compound & system & theory & remark & vacuum level offset ΔE$_{vac}$ (positive polar face minus negative polar face) [eV] \\
\hline
free-standing Hf$_{0.5}$Zr$_{0.5}$O$_{2}$ slab (parent phase: polar orthorhombic Pca21, orientation: (100), cation layers: 6) & c-axis polarization, plane-by-plane Hf/Zr alternation, top and bottom each with 1 NH in place of O per 26 Å² cell & LDA on r2SCAN+rVV10 geometries & not checked against measurements; sensitive to the arrangement of H & -0.20 \\
a free-standing (001) film of 3 cation layers cut from polar orthorhombic (Pca21) HfO2 & polar axis c, with 2 H2O taken up on each face and 1 × (H⁺ taken off on the positive face and H⁺ added on the negative face) per 26 Å² cell & PBEsol on r2SCAN+rVV10 geometries & not checked against measurements; sensitive to the arrangement of H & 0.46 \\
free-standing ZrO$_{2}$ slab (parent phase: polar orthorhombic Pca21, orientation: (111), cation layers: 8) & c as the polar axis, uptake of 4 H$_{2}$O per surface in a 46 Å² cell & LDA on r2SCAN+rVV10 geometries & not checked against measurements; some molecules are loosely bound and turn easily; sensitive to the arrangement of H & -3.99 \\
a free-standing (0001) film of 7 cation layers cut from wurtzite (P63mc) AlN & bare & PBEsol on r2SCAN+rVV10 geometries & not checked against measurements; unsure, as the film's gap is nearly or fully closed in r2SCAN+rVV10; it may have no barrier to the lower form; only metastable & -2.21 \\